DFT results

crystal & space group & method & result \\
\hline
BeGeN2 & Pna21 & r2SCAN+rVV10 & largest eigenvalue of κ_lat (r2SCAN, phonon BTE, T = 300 K) 73.23 W/m·K \\
Sn3Mn8Ca4Na4Sb5 & P4mm & r2SCAN & crystallographic density D_x 4.64 g/cc; formation energy ΔE_cp relative to the most competing phases 22 meV/atom; cohesive energy (E_coh) 3.08 eV per atom; density of states at the Fermi energy 0.32 per eV per atom \\